Compound  Space group  Case  observed  Method  Remark  Result
Ni  Fm-3m, #225  shear plane (110), shear direction [1-10], remaining stresses zero  -  PBEsol  not checked against measurements  engineering shear strain γ_m corresponding to the stress maximum 17.5 %
Si3≡C• dangling bond near the SiO2/4H-SiC polar-face interfaces, model 4  -  d = 1.0 Å into 4H-SiC, interface 2: SiO2/C-face 4H-SiC(000-1)  -  HSE06  one site in one model  net spin magnetic moment in charge state +1 0.00 μB; shortest bond length of the C atom, to Si, charge state +1 1.847 angstrom; intrinsic atomic orbital (IAO) partial charge of C in charge state +1 -0.60 e
alpha-Al2O3  R-3c, #167  tantalum interstitial defect (Ta(i))  -  r2SCAN  the guest may have taken a host atom's site  nearest-neighbour distance d_NN of Ta (neighbour: O), charge +5 1.85 angstrom; nearest-neighbour distance d_NN of Ta (neighbour: O), charge +4 1.87 angstrom
amorphous HfO2 with 6.7 OH per nm²  -  HfCl4 adsorbed on a full inhibitor layer of 2,2,6,6-tetramethyl-3,5-heptanedione (enol) (bound by Hthd + OH* → C11H19O2* + H2O; 1.7 per nm²), 1.19 nm² cell, gas at 10 Pa  -  transition-state theory on rev-vdW-DF2//r²SCAN+rVV10  not checked against measurements; one patch of a glass that a learned potential made; with estimated vibrations  log10 θ_mol,eq (fractional, non-reactive) at 250 °C -10.1
perovskite PrScO3  -  -  band gap = 4.74 eV  DD-PBE0 on r²SCAN+rVV10 geometries  4f levels left out  theoretical band gap 6.34 eV
isolated slab with 8 metal-atom layers built from bulk ferroelectric Pca21 ZrO2 in the (101) orientation  -  polar direction c, O → 2 F exchanges at a density of 1 per 37 Å² per surface, face signs follow the as-cut polarization  -  r²SCAN+rVV10  not checked against measurements; the film left that phase as it relaxed, and what it became depends on the search  interplanar spacing of cation planes 7 and 8, indexed from the surface the polarization points toward 1.499 angstrom
unsupported 8-cation-layer Hf0.5Zr0.5O2 (011) slab cleaved from the monoclinic P21/c phase  -  alternating Hf and Zr planes, -1.5% biaxial strain, clean surfaces  -  r²SCAN+rVV10  not checked against measurements; the k-mesh can miss a band edge  electron affinity (EA) from the bulk conduction band minimum, higher-vacuum-level face 2.94 eV; E_ea relative to the bulk conduction-band edge (face with the lower vacuum energy) 2.81 eV
(111)-oriented CoSi2 with a bare surface ending in the atomic planes Si, Co, Si  -  surface Si atom (bonded to 3 Co and 3 Si, and to Cl of the adsorbate; 0.1 Å below the adsorbate-free surface's top heavy atom) beside adsorbed atomic Cl, surface concentration Γ = 0.91 nm⁻²  -  r²SCAN on r²SCAN+rVV10 geometries  -  ground-state partial charge on Si from Bader analysis 0.94 e; Si Bader charge (core-hole state, incl. hole charge) 0.00 e
Y-substituted Al site in an a-Al2O3 stack with Mo(110) electrodes on both sides and 6.2 more O per square nanometre  -  2.4 Å from the outermost electrode plane at interface 1, site bonded to 5 O, 8.9×10¹³ cm⁻²  -  LAK  one site in one model; not checked against measurements  formation energy at the electrode's Fermi level (against hcp Y and fcc Al) -0.52 eV
LaPt2B2C  I4/mmm  r2SCAN structure  -  LAK + Boltzmann transport with a constant relaxation time  the same calculation in r2SCAN missed its lab check on Hall coefficients for a constant mean free path  ordinary R_H at 295 K (H ∥ a, low-field limit, negative if electron-like) -0.795 ×10⁻¹⁰ m³/C; low-field ordinary Hall coefficient R_H at 295 K for B ∥ c -2.22 ×10⁻¹⁰ m³/C; orientationally averaged weak-field ordinary Hall coefficient at 295 K -1.27 ×10⁻¹⁰ m³/C
reaction Al(acac)Cl2* → AlCl2* + acac* on Al-terminated θ-CuAl2(001)  -  acac: acetylacetonate  -  rev-vdW-DF2  DFT didn't follow the whole path  d(Al–O) at the transition state for the bond being cleaved 1.79 angstrom; rigid-slab imaginary frequency at the first-order saddle point, given as a positive number 79 1/cm; Q_ads^TS (Bader, net) -2.39 e; ZPE correction to the forward barrier -0.03 eV
gas-phase reaction Al(N(CH3)2)2Cl → Al(N(CH3)2)Cl + N(CH3)2  -  -  -  r²SCAN-D4//PBE0-D3(BJ)  not checked against measurements  enthalpy of reaction at 298 K 347.3 kJ/mol
wurtzite GaN containing 8.33 at.% scandium relative to total cations  -  (0001) film with ε_xx = ε_yy = 0% in the film plane, one Ga44Sc4N48 SQS supercell, all dipoles reversed together via the layered hexagonal structure  -  LDA  not checked against measurements  polarisation switching barrier 512.2 meV per formula unit; energy difference between the reversed and initial states at fixed dopant positions -0.1 meV per formula unit
otherwise passivated Si(001)-(2×1):Cl surface  -  reaction SnCl2(g) → SnCl2* (addition to dangling bonds; the Sn atom bridges the two sites) at the two atoms of one dimer (bare Si and bare Si), computational cell spanning 2.36 nm^2  -  r²SCAN+rVV10  not checked against measurements  final-state energy referenced to the separated reactants -1.35 eV
β-Si3N4  P6_3/m, #176  substitutional tantalum impurity at the silicon site (TaSi), net spin moment: 0 μB for charge -1, 1 μB for charge -2  -  HISS  the spin is unsure; such values missed their lab check  photoluminescence linewidth at 0 K for recombination of a valence-band hole with the defect in charge state -2 0.54 eV
dissociative ionization of gaseous BiI3 into BiI2 + I⁺ + 2 e⁻ by electron impact  -  -  -  PBE0-D3(BJ)//ωB97X-D3(BJ)  not checked against measurements  minimum energy thermochemically required for the reaction at 0 K 12.34 eV
wurtzite GaN co-doped with Mg (8.33% of cation sites) and Ti (8.33% of cation sites)  -  zero pressure, single Ga40Mg4Ti4N48 SQS realization, lowest switching path found with all atoms free to move independently, 48 f.u.  -  r²SCAN+rVV10  not checked against measurements  polarisation switching barrier 102.4 meV per formula unit
zinc blende GaN with Sc on 25% of the cation sites  -  stress-free, one quasi-random Ga36Sc12N48 cell  -  r²SCAN+rVV10  -  Ga effective coordination number 4.0; mean Ga bond length 1.958 angstrom; Sc effective coordination number 4.0; mean Sc bond length 2.069 angstrom; N effective coordination number 3.9; mean N bond length 1.980 angstrom
polar Pca2₁ phase of ZrO2 with 6.25 cat.% La and 6.25 cat.% Nb  -  unstressed, disorder represented by a single Zr28La2Nb2O64 quasirandom cell  -  r²SCAN+rVV10  -  mass density ρ 6.078 g/cm3; effective polar-mode frequency 288 1/cm
bare molybdenum(110)  -  reaction Mo-[C3H7Si]* + MoCl5 → Mo-MoCl4* + [C3H7Si]Cl at a full inhibitor layer of trichloro(propyl)silane (bound by Si(nPr)Cl3 → SiC3H7* + 3 Cl*; 2.0 per nm²), lateral cell area 1.54 nm², under 10 Pa of gas  -  transition-state theory on r²SCAN+rVV10  not checked against measurements; a higher saddle may lie on the way; from a constrained structure, not a true saddle; with estimated vibrations  Arrhenius activation energy for reaction from the adsorbed state (400 °C) 1.51 eV; log10 of the attempt frequency for reaction from the adsorbed state in s⁻¹ at 400 °C 13.2; log k (base 10, k in s⁻¹) for the surface reaction from the adsorbed state at 400 °C 1.9; log10 of the site-normalised forward rate (s⁻¹) at 400 °C, reverse step neglected 1.9
melt-quenched amorphous InGaZnO4 (quench rate 3 K/ps)  -  O atom (bonded to 1 In, 2 Ga and 1 Zn at 1.87 to 2.24 Å), sample 8, generated by quenching, no defect introduced  -  LAK on r²SCAN geometries  such values missed their lab check; a learned potential made the glass  nuclear quadrupole coupling constant C_Q of ¹⁷O -1.91 MHz
gas-phase dissociation 1-C4F8⁺ → CF2CFCF2CF2 + F⁺  -  parent molecule: octafluoro-1-butene  -  ωB97M-V//ωB97X-D3(BJ)  not checked against measurements  dissociation energy at 0 K 12.58 eV
gas-phase reaction SiF3(OH) → SiF3 + OH  -  -  -  PBE0-D3(BJ)  -  Si-O bond length to the leaving ligand in the reactant 1.604 angstrom; total Wiberg-Mayer bond order to the dissociating ligand 0.84; inverse compliance constant of the breaking bond 560 N/m; QTAIM charge of the leaving ligand in the reactant -0.80 e; D_e to unrelaxed fragments 569 kJ/mol
methylated amorphous SiO2 with 2.8 Si-CH3/nm² and 1.4 OH/nm² (model of SiOCH)  -  reaction [C4H9O3P]H* + RuCp2 → [C4H9O3P]Ru(C5H5)* + CpH (RuCp2 = bis(cyclopentadienyl)ruthenium) at a full inhibitor layer of butylphosphonic acid (bound by BuPO3H2 + OH* → PC4H10O3* + H2O; 0.7 per nm²), 1.45 nm² periodic slab model  -  r²SCAN+rVV10  not checked against measurements; one patch of a glass that a learned potential made; the slab may have a lower form  E_TS relative to the separated reactants 1.46 eV; E_a from the adsorbed state 2.22 eV; energy of the adsorbed products relative to the separated reactants 0.49 eV; overall reaction energy, separated reactants to separated products 1.77 eV
S vacancy near the interface of a-HfO2 on ML WS2  -  in monolayer WS2, 1.5 Å from interface 1, coordinated by 3 W  -  r²SCAN+rVV10  one site in one model; the same calculation in HSE06 missed its lab check  ε(0/-1) − E_VBM (monolayer WS2) 1.34 eV
transition state of the gas-phase reaction MoH2Cp2 + C6H5OH → MoH(OC6H5)Cp2 + H2  -  singlet path; second reactant: a molecular model of a phenolic hydroxyl; surface modeled: an oxidised carbon mask, or a resist  -  ωB97X-D3(BJ)  -  H···H distance (forming bond) 0.80 angstrom; MBO(H–H) for the bond being formed 0.76
cleavage of the Al–N bond by aqueous F⁻ in the Al(OH)2(H2O)-NHAl(OH)2(H2O) cluster model of AlN  -  microsolvated by 3 extra waters, 1 mol/L etchant, metal binds the entering ligand first  -  PBE0-D3(BJ)/SMD//B3LYP-D4  this method missed its lab check; the metal has fewer neighbors than in many solids, so may react far more easily than its film; the metal may hold too few waters; ωB97M-V's barriers on metals are below measured ones; forms with a further bridge, which can be much lower, were left out  Gibbs free energy of activation ΔG‡ at 25 °C for the greatest climb from the reactants or any previously reached minimum 55.1 kJ/mol; log₁₀(k_TST/s⁻¹) per bond (25 °C, [etchant] = 1 M) 3.1
bimolecular gas-phase exchange SiH2Cl2 + SiH2I2 → SiHCl2I + SiH3I  -  -  -  ωB97X-D3(BJ)  -  ΔS‡(298 K, 1 bar) relative to separated reactants on the singlet surface -164.8 J/(mol K); ΔZPE‡ (singlet, relative to separated reactants) 1.1 kJ/mol
B in place of one Ni atom 0.7 Å below the Ni-terminated δ-Ni2Si(100) surface  -  axes b < a < c  -  rev-vdW-DF2  this method missed its lab check on pure metals  solute segregation energy (zero at the corresponding site 3.8 Å deep, negative where this site is more stable) -0.10 eV
(110)-oriented germanium in which every top surface atom carries one H atom  -  etch step (*Ge)(*GeH)2GeH + HBr(g) → (*Ge)(*GeH)2GeBr + H2(g) (HBr replacing H), lateral cell size: 1.36 nm²  -  HSE06-D3(BJ)//r²SCAN+rVV10  r2SCAN+rVV10 missed its lab check on barriers; includes a rearrangement after desorption  overall energy barrier (largest increase from any state to a subsequent one, including desorption) 1.20 eV
[Ti(C3H6NO2)(OH)3(H2O)](aq)  -  distorted octahedral, singlet, ligand bound by 1 amine N and 1 carboxyl O; ligand, in any protonation state: β-alaninate  -  B3LYP-D4/C-PCM with no outer waters  -  Ti–O(carboxyl) bond length 2.002 angstrom; Ti–N coordination bond length for the ligand's amine group 2.252 angstrom; shortest Ti–O(hydroxide) distance 1.839 angstrom; max. titanium–hydroxide bond length r(Ti–OH) 1.857 angstrom; Ti–OH₂ distance 2.282 angstrom
W  Im-3m, #229  vacancy-mediated migration of nickel, substitutional on the W site, paired with V_W  -  RPBE on r²SCAN geometries  the same calculation in r2SCAN missed its lab check on differences between solutes  diffusion activation energy at the equilibrium vacancy concentration 4.57 eV; E_a for diffusion at constant c_v 1.32 eV